Computed values

When N on O's site next to P on Si's site in ZrSiO4 (I41/amd) (charge -2, atom: P with 1 N at 1.57 Å, 2 O at 1.63 Å and 1 Si at 2.30 Å, part of the defect) is calculated with DFT-r2SCAN, the ground-state Bader charge of P is 2.21 e.
When phosphorus trapped by the titanium vacancy in TiSi (Pnma) (P adjacent to 2 Si and 6 Ti, one Si_Ti antisite formed by Si vacating its own site) is calculated with DFT-r2SCAN, the net Bader charge of phosphorus is -1.70 e and the volume of the P atom's Bader basin is 19.7 Å³.
When P migration by the interstitial mechanism in WC (P-6m2) (at rest P takes a site of C and pushes that atom out, at the highest saddle for diffusion in three dimensions, P next to 2 C and 3 W, host W displaced off the lattice sites) is calculated with DFT-r2SCAN, the net Bader charge of phosphorus is 0.94 e and the volume of the P atom's Bader basin is 8.8 Å³.
When Al on Ge's site next to P on Ge's site in α-quartz GeO2 (P3121) (charge 0, atom: P with 4 O at 1.50 to 1.56 Å, part of the defect) is calculated with DFT-r2SCAN, the ground-state Bader charge of P is 3.82 e.